{"formula": "gas-phase dissociative ionization e⁻ + As(OMe)2 → As(OMe)⁺ + OCH3 + 2 e⁻", "xc": "CCSD(T)//ωB97X-D3(BJ)", "remark": "not checked against measurements", "thermodynamic threshold (T = 0 K) [eV]": 11.05}
{"formula": "thermal ALD of Ru on Ru(0001) from Ru(CH2CHCHCH2)(PhEt), then NH3", "case": "doses: 10 Pa for 2 s then 100 Pa for 10 s, with 5 s purges, PhEt: ethylbenzene", "xc": "a mean-field microkinetic model on r²SCAN+rVV10//rev-vdW-DF2 (worse than guessing on published processes)", "remark": "this model missed its lab check; the precursor already loosens a ligand as it lands; the model has no sink for the precursor's carbon, so any that stays limits growth; no growth of Ru, with solid C favoured; that may be false, as this functional puts deposition too far uphill", "net growth per cycle of ruthenium at a deposition temperature of 100 °C [atoms/nm²]": 0.00, "net growth per cycle of ruthenium at a deposition temperature of 200 °C [atoms/nm²]": 0.00, "net growth per cycle of ruthenium at a deposition temperature of 300 °C [atoms/nm²]": 0.00, "net growth per cycle of ruthenium at a deposition temperature of 400 °C [atoms/nm²]": 0.00}
{"formula": "beta-Si₃N₄", "sg": "P6₃/m, #176", "case": "O–P complex (Oᵢ–P_{Si}), charge 0, spin 1/2, about Cs symmetry, nucleus: O with 1 P at 1.49 Å, part of the defect, 4.48 Å from the atom with the most spin", "xc": "r²SCAN on HSE06 geometries", "remark": "in a test radical the isotropic part was over 25% off the all-electron value", "¹⁷O hyperfine coupling (Axx + Ayy + Azz)/3 [MHz]": 0.02, "anisotropic part b of the ¹⁷O hyperfine interaction (A∥ = a_iso + 2b) [MHz]": -0.09}
{"formula": "the first transition state in the aqueous cleavage of the Si-O bond of Si(CH3)(OH)2-OH (a cluster model of a low-k organosilicate) by HF2⁻", "case": "3 further explicit waters, etchant at 1 mol/L, associative path; at this point: Si-F forms and H transfer", "xc": "ωB97M-V/SMD//B3LYP-D4", "Si-O Wiberg bond order (bond to the leaving group)": 0.70, "net atomic charge of the silicon centre from intrinsic atomic orbitals [e]": 1.81, "IAO charge on the leaving O [e]": -0.91, "Wiberg bond order of the Si–F bond being formed": 0.24}